Computed values

At the r²SCAN+rVV10 level, the bismuth cadmium iodide BiCd₂I₇ [C2] shows a theoretical density of 4.59 g cm⁻³, an energy relative to the most stable decomposition products of 76 meV/atom and a cohesive energy (E_coh) of 2.09 eV atom⁻¹.
At the r2SCAN level, Gd2CuMnO6 [P21/c] shows a net magnetic moment μ of 0.00 Bohr magnetons per atom.
According to PBEsol with Hubbard-I f levels, the cerium tantalum nitride Ce₃Ta₂N₆ [I4/mmm] has a DFT+Hubbard-I bandgap, when zero or bounded by a 4f state of 0.0 eV.
At the r²SCAN+rVV10 level, the palladium platinum iodide PdPt₂I₆ [P-1] (no spin) shows an atomic volume of 32.2 Å³ per atom.